First-principles data

formula & space group & method & result \\
\hline
Mg6IrAg5 & Immm & r2SCAN meta-GGA & iridium 5d density of states at the Fermi energy per eV per iridium atom 0.59; silver 4d density of states at the Fermi energy per eV per silver atom 0.031 \\
Sn4ZnIr3Sr2 & P-4m2 & r2SCAN meta-GGA & strontium 4d density of states at the Fermi energy per eV per strontium atom 0.53; iridium 5d density of states at the Fermi energy per eV per iridium atom 0.77; zinc 3d density of states at the Fermi energy per eV per zinc atom 0.013; tin 5s density of states at the Fermi energy per eV per tin atom 0.044; tin 5p density of states at the Fermi energy per eV per tin atom 0.50 \\
YMnGa2 & Cmcm & r2SCAN meta-GGA & yttrium 4d density of states at the Fermi energy per eV per yttrium atom 0.59; manganese 3d density of states at the Fermi energy per eV per manganese atom 0.76; gallium 4s density of states at the Fermi energy per eV per gallium atom 0.024; gallium 4p density of states at the Fermi energy per eV per gallium atom 0.23 \\
Sn2InPt2PdY3 & Amm2 & r2SCAN meta-GGA & yttrium 4d density of states at the Fermi energy per eV per yttrium atom 0.45; palladium 4d density of states at the Fermi energy per eV per palladium atom 0.13; platinum 5d density of states at the Fermi energy per eV per platinum atom 0.15; indium 5s density of states at the Fermi energy per eV per indium atom 0.027; indium 5p density of states at the Fermi energy per eV per indium atom 0.28; tin 5s density of states at the Fermi energy per eV per tin atom 0.029 \\
GaIn2MgSr & I-4m2 & r2SCAN meta-GGA & strontium 4d density of states at the Fermi energy per eV per strontium atom 0.28; indium 5s density of states at the Fermi energy per eV per indium atom 0.024; indium 5p density of states at the Fermi energy per eV per indium atom 0.28; gallium 4s density of states at the Fermi energy per eV per gallium atom 0.057; gallium 4p density of states at the Fermi energy per eV per gallium atom 0.14 \\
Mg2Au8Sb & C2/m & r2SCAN meta-GGA & gold 5d density of states at the Fermi energy per eV per gold atom 0.074; antimony 5s density of states at the Fermi energy per eV per antimony atom 0.049; antimony 5p density of states at the Fermi energy per eV per antimony atom 0.66 \\
La2Pt3Al5 & Cmc21 & r2SCAN meta-GGA & lanthanum 5d density of states at the Fermi energy per eV per lanthanum atom 0.75; lanthanum 4f density of states at the Fermi energy per eV per lanthanum atom 0.10; platinum 5d density of states at the Fermi energy per eV per platinum atom 0.20; aluminum 3p density of states at the Fermi energy per eV per aluminum atom 0.46 \\
Ti10GeBi6 & P-31m & r2SCAN meta-GGA & titanium 3d density of states at the Fermi energy per eV per titanium atom 1.00; germanium 4s density of states at the Fermi energy per eV per germanium atom 0.007; germanium 4p density of states at the Fermi energy per eV per germanium atom 0.044; bismuth 6s density of states at the Fermi energy per eV per bismuth atom 0.006; bismuth 6p density of states at the Fermi energy per eV per bismuth atom 0.070 \\
Al2Cu9Nd & I41/amd & r2SCAN meta-GGA & neodymium 5d density of states at the Fermi energy per eV per neodymium atom 1.38; copper 3d density of states at the Fermi energy per eV per copper atom 0.14; aluminum 3p density of states at the Fermi energy per eV per aluminum atom 0.74 \\
Al5Pt2La & Immm & r2SCAN meta-GGA & lanthanum 5d density of states at the Fermi energy per eV per lanthanum atom 0.39; lanthanum 4f density of states at the Fermi energy per eV per lanthanum atom 0.10; platinum 5d density of states at the Fermi energy per eV per platinum atom 0.14; aluminum 3p density of states at the Fermi energy per eV per aluminum atom 0.20 \\
Al5ZnBa2 & Cmcm & r2SCAN meta-GGA & barium 5d density of states at the Fermi energy per eV per barium atom 0.65; zinc 3d density of states at the Fermi energy per eV per zinc atom 0.008; aluminum 3p density of states at the Fermi energy per eV per aluminum atom 0.28 \\
Pd5VP & P4/mmm & r2SCAN meta-GGA & vanadium 3d density of states at the Fermi energy per eV per vanadium atom 1.21; palladium 4d density of states at the Fermi energy per eV per palladium atom 0.22; phosphorus 3p density of states at the Fermi energy per eV per phosphorus atom 0.29 \\